optB88-vdW//rev-vdW-DF2 run on the reaction CF2CCHC(CF2)O* → CFCCHC(CF2)O* + F* on Al-terminated θ-CuAl2(001) (remark: the same calculation in rev-vdW-DF2 missed its lab check) finished: activation energy from the adsorbed reactant = 0.12 eV
HSE06 on r2SCAN geometries run on non-crystalline In–Ga–Zn oxide with [In]:[Ga]:[Zn] = 1:3:2, In atom (neighbours O at 2.05, 2.09, 2.10, 2.15 and 2.32 Å; nearest metal In at 3.20 Å; 4.94 Å from the defect) at an O vacancy (charge +1; the missing O was bonded to 2 Ga and 1 Zn; nearest metals Ga at 1.8 Å, Ga at 1.8 Å, Zn at 2.1 Å, Ga at 2.9 Å and Zn at 3.5 Å) (remark: a learned potential made the glass; this form is never the stable one in HSE06) finished: s-projected atomic spin population (PAW sphere) = 0.001 electrons, p-electron spin moment of the atom within its PAW sphere = 0.001 electrons, d-orbital spin population in the atom's PAW sphere = 0.000 electrons